r2SCAN run on K₂SnBr₆ (space group I4/m), on the lattice of K2GeBr6 finished: onset of strong absorption (10 per μm) = 2.912 eV, reflectance at 589 nm = 13.43 %, refractive index at 589 nm = 2.156, extinction coefficient at 589 nm = 0.019, refractive index at 193 nm = 2.121, extinction coefficient at 193 nm = 0.814
PBEsol+DMFT run on CaCo₂Pb₂ (space group I4/mmm) finished: largest lasting moment of a d shell in the paramagnet = 0.333 μB, largest instantaneous moment of a d shell = 1.464 μB, mass enhancement of the quasiparticles = 1.575
HSE06 run on Pt₂CuZn (space group Fm3̄m) finished: density of states within about 0.2 eV of the Fermi level = 0.119 states/eV per atom
PET-OMat-S (machine-learned potential) run on ordered Ge₀.₆Sn₀.₄S₀.₄Te₀.₆ (space group R3m) (remark: without LO-TO splitting) finished: top optical phonon = 230 cm⁻¹
rev-vdW-DF2 run on TiReSe₄ (space group P3̄m1), on the lattice of TiReS4 (remark: doubtful: the average over energy may be far from the value at the Fermi level itself, and can even change the other way) finished: density of states within about 0.4 eV of the Fermi level = 0.709 states/eV per atom
PBEsol run on Ta₂VFe₃ (space group P6₃/mmc) finished: energy of formation = -0.3 eV per atom
PBEsol run on Ti3Mo4 (space group I4/mmm), at 2.5 GPa finished: volume = 15 Å³ per atom
r²SCAN-L run on ordered Hg₀.₇₅Cd₀.₂₅S₀.₅Se₀.₅ (space group R3̄m), on the lattice of Pb3CdS2Se2 finished: density of states within about 0.2 eV of the Fermi level = 0.567 states/eV per atom
MS2 run on GaB₄NP₄ (space group R3m) (remark: doubtful: it includes the strain energy of another functional's geometry) finished: energy of formation = -0.1 eV per atom
PBEsol run on Li₃ReH₆ (space group Fm3̄m) finished: density of states within about 0.2 eV of the Fermi level = 0.324 states/eV per atom, spin polarisation near the Fermi level = -100 %, largest spin moment on one atom = 0.654 μB
HSE06 run on Hg₇Ag₂ (space group P3̄1m) finished: density of states within about 0.2 eV of the Fermi level = 0.282 states/eV per atom
HSE06 run on Hf₃C₂N (space group P3̄m1) finished: bulk modulus = 258 GPa